Simulation summary

| Formula | Case | Method | Remark | Quadrupole coupling C_Q of ⁷¹Ga [MHz] | Field-gradient asymmetry η |
|---|---|---|---|---|---|
| low-density amorphous InGaZnO4 (5.53 g/cm³) | Ga atom (with a share of the trapped electrons; neighbours O at 1.80 and 1.89 Å; nearest metal Ga at 2.46 Å; 3.21 Å from the defect) at interstitial H (charge -1; as a hydroxyl; nearest metals Zn at 2.4 Å, Ga at 2.5 Å, In at 2.5 Å, In at 2.8 Å and Ga at 3.2 Å) | HSE06 on r2SCAN geometries | such values missed their lab check; a learned potential made the glass; metals trap two of the electrons, and in HSE06 such forms are almost never as stable as charge +1; includes a lasting rearrangement of the glass | 60.4 | 0.82 |